Computed values

Formula; Symmetry; Case; Functional; Remark; ΔE_f [eV per atom]
SrCaO2; P4/mmm, #123; -; DFT-PBE; doubtful: it includes the strain energy of another functional's geometry; -2.76
IrLaKO4; I4mm, #107; -; DFT-PBE; doubtful: it includes the strain energy of another functional's geometry; -1.80
TlIn3P4; P3m1; -; DFT-PBEsol; -; -0.09
SnPb; R-3m, #166; started as R3m; WC; -; 0.12
CdSnGe2O7; C2; -; DFT-PBE; doubtful: it includes the strain energy of another functional's geometry; -1.52
NiCuSeTe; R3m, #160; -; DFT-PBEsol; -; -0.11
Al7P6As; R3m, #160; -; DFT (LDA); -; -0.58
Ni2CoCu3P3; Amm2, #38; -; DFT-PBE; -; -0.25
AlHf6BSb; P-6, #174; -; DFT-PBE; -; -0.44
WTaC2; Pmm2, #25; -; DFT-PBE; -; -0.20
Al3InCd2O8; Cm, #8; -; SevenNet-0 (machine-learned potential); -; -2.10
Ge6SSe2Te3; C2; -; optB88-vdW; doubtful: it includes the strain energy of another functional's geometry; -0.23